First-principles data

Crystal & Symmetry & System & Method & Remark & Result \\
\hline
amorphous InGaZnO4 with 6.9 OH per nm² & - & surface Zn atom (bonded to 4 O; 1.1 Å below the adsorbate-free surface's top heavy atom) beside intact adsorbed TiCl4, coverage 0.86 per nm² & r2SCAN+rVV10 & one small patch, and a learned potential made the glass; the surface is metastable, as it has a lower form; a bond of the surface opens & shortest bond length Zn-O 1.82 Å; longest bond length Zn-O 2.24 Å \\
clean (0001) facet of Co & - & reaction Ru(EtCp)2 → Ru(EtCp)* + EtCp* (Ru(EtCp)2 = bis(ethylcyclopentadienyl)ruthenium) at a full inhibitor layer of butanal (bound by butanal → C4H7O* + ½ H2; 6.1 per nm²), less one molecule per cell,, at a gas pressure of 10 Pa, in a 1.47 nm² simulation cell & transition-state theory on optB88-vdW//r2SCAN+rVV10 & not checked against measurements; from a constrained structure, not a true saddle; the final products' energy is unknown; the inhibitors move aside, over an unknown barrier; the reference layer relaxed to a lower form; with estimated vibrations & log10 of the net rate per site in s⁻¹, ignoring competing reactions (150 °C) -79.7; log10 of the net rate per site in s⁻¹, ignoring competing reactions (250 °C) -64.7; log10 of the net rate per site in s⁻¹, ignoring competing reactions (350 °C) -54.5 \\
rutile cell of 8 TiO₂ formula units in which tin replaces 3 of the titanium atoms & - & one quasi-random cell, stress-free, space group C2, the ideal rutile cell's axes a ≤ b, single domain at 0 K and fixed strain & DFT (PBEsol) & the same calculation in r2SCAN+rVV10 missed its lab check; functionals give different space groups; the cell is polar, so this may be a frozen ferroelectric's response; undoped rutile TiO2 comes out much too soft & mean static permittivity 49.3; static permittivity along a 50.3; static permittivity along b 50.3; static permittivity along c 47.4 \\
the gas-phase dissociative ionization e⁻ + SeOF → SeF + O⁺ + 2 e⁻ & - & - & PBE0-D3(BJ)//ωB97X-D3(BJ) & not checked against measurements & thermochemical threshold energy at 0 K 18.18 eV \\
gas-phase reaction GeH2(NH2Me) → GeH2 + MeNH2 & - & - & a collision-limit estimate on ωB97M-V//PBE0-D3(BJ) & not checked against measurements & log10 of an upper bound on the high-pressure rate constant in s⁻¹ (200 °C) 5.6; log10 of an upper bound on the high-pressure rate constant in s⁻¹ (300 °C) 7.6; log10 of an upper bound on the high-pressure rate constant in s⁻¹ (400 °C) 9.0 \\
dicobalt hexacarbonyl tert-butylacetylene adsorbed on bare Si(100), with buckled dimers (p(2×2)) & - & coverage 0.42 per nm², intact & r2SCAN+rVV10 & partly dissociated, with a bond stretched by over 18% & deformation energy of the surface 0.96 eV; deformation energy of the adsorbate 5.79 eV; interaction energy of the deformed adsorbate and surface -9.20 eV; nonlocal dispersion term of the adsorption energy -0.76 eV \\
clean (0001) facet of Ru & - & H2 adsorbed on a full inhibitor layer of 3-hexyne (bound by hexyne → C6H9* + ½ H2; 3.2 per nm²), cell footprint 1.57 nm² & r2SCAN+rVV10 & - & change in the cell's dipole moment on adsorption (positive if its positive end points outward) 0.00 e Å; change in work function on adsorption 0.00 eV; zero-point correction to the adsorption energy 0.02 eV; harmonic entropy of adsorption (250 °C, 1 bar) -52 J/(mol K) \\
amorphous multicomponent oxide with In, Ga and Zn cations in a mole ratio of 1:3:6 & - & O atom (bonded to 1 In, 1 Ga and 2 Zn; 2.63 Å from the defect) at an O vacancy holding one H (charge +1; as H on metal; the missing O was bonded to 1 Ga and 3 Zn; nearest metals Ga at 1.7 Å, Zn at 2.1 Å, Zn at 2.4 Å, Zn at 2.8 Å and Zn at 3.3 Å) & LAK on r2SCAN geometries & such values missed their lab check; a learned potential made the glass & quadrupole coupling C_Q of ¹⁷O -2.46 MHz \\
monoclinic arsenic triselenide & P2₁/c, No. 14 & Mg interstitial & r2SCAN+rVV10 with HSE06 band edges & a lower state may be missing; a charge may not be stable & transition level above valence band (+2/+1) 1.33 eV; transition level below conduction band (+2/+1) 0.67 eV \\
NH₂/NH-terminated β-Si₃N₄(0001) with 6.0 NH₂ nm⁻² and 6.0 NH nm⁻² & - & Cl atom (in C2H6ClSi; bonded to Si; accepting an H bond from N) of the adsorbed product of the step N-H* + SiMe3Cl → N-SiMe2Cl* + CH4, surface coverage 0.67 nm⁻² & r2SCAN+rVV10 & the product may have lower forms & bond length Cl-Si 2.11 Å; hydrogen-bond length from H to its acceptor (accepted from N) 2.55 Å; height above the adsorbate-free surface's top heavy atom 2.3 Å \\
hydroxyl-covered (1̄11) face of monoclinic-phase HfO₂ with 2.3 singly coordinated and 2.3 bridging OH species per nm² & - & reaction O-H* + MoO2Cl2 → O-MoO2Cl* + HCl, cell footprint 1.31 nm² & rev-vdW-DF2//r2SCAN+rVV10 & not checked against measurements & reaction energy (from the separated reactants to the adsorbed products) -1.90 eV; reaction energy (from the separated reactants to the separated products) -1.46 eV; desorption energy of the gaseous product 0.44 eV \\
carbon-doped oxide (SiCOH) with one CH3 per Si (amorphous Si₂₂C₂₂O₃₃H₆₆ model) & - & reaction Si-CH3 + H2O → Si-OH + CH4 of one molecule with one Si-CH3 bond, site selected as typical, Si–C distance 1.84 Å, first shell of 3 O and 1 C for the attacked Si, 3 H and 1 Si for the leaving C, Si–C–neighbor angles 109°, 111°, 113° & transition-state theory on r2SCAN+rVV10 & not checked against measurements; the glass is a bond-switching model; may be several orders of magnitude too high; no tunnelling or back reaction & log10 of the rate constant in s⁻¹ (once the molecule is beside the bond, 25 °C) -18.3; log10 of the rate per bond in s⁻¹ (in equilibrium with the gas at 1 bar, 25 °C) -25.5 \\
CHC* + O* → C2* + OH* step on the (111) surface of Pt & - & - & rev-vdW-DF2 & this method missed its lab check & activation barrier from the separately adsorbed reactants 1.50 eV \\
gas-phase reaction Zr(iPr)Cl3 → ZrCl3 + iPr & - & - & a collision-limit estimate on ωB97M(2)//PBE0-D3(BJ) & not checked against measurements & log10 of an upper bound on the high-pressure rate constant in s⁻¹ (200 °C) -10.0; log10 of an upper bound on the high-pressure rate constant in s⁻¹ (300 °C) -5.0; log10 of an upper bound on the high-pressure rate constant in s⁻¹ (400 °C) -1.4 \\
H-covered Si(001)-2×1, with one Ge atom just under the site & - & reaction Si3H8(g) + H* → SiH3* + Si2H6(g) (exchange with a surface group; the molecule's Si atom gives one of its own H atoms to the leaving group, and takes the surface's) at a surface Si atom, 2.36 nm² cell & transition-state theory on HSE06-D3(BJ)//r2SCAN+rVV10 & not checked against measurements; a higher saddle may lie on the way; a lower path may exist & log10 of the rate of crossing the barrier in s⁻¹ (from the gas at 1 Torr, per free site, 400 °C) -8.7; log10 of the rate of crossing the barrier in s⁻¹ (from the gas at 1 Torr, per free site, 600 °C) -6.4; log10 of the rate of crossing the barrier in s⁻¹ (from the gas at 1 Torr, per free site, 800 °C) -4.9; log10 of the rate of crossing the barrier in s⁻¹ (from the gas at 1 Torr, per free site, 1000 °C) -3.8; log10 of the rate constant of crossing the barrier in s⁻¹ (from the adsorbed state, 400 °C) -1.4; log10 of the rate constant of crossing the barrier in s⁻¹ (from the adsorbed state, 600 °C) 1.8 \\
the gas-phase dissociation CuCl(CO)⁺ → Cu(CO)⁺ + Cl & - & - & ωB97M-V//ωB97X-D3(BJ) & not checked against measurements & dissociation energy at 0 K 1.49 eV \\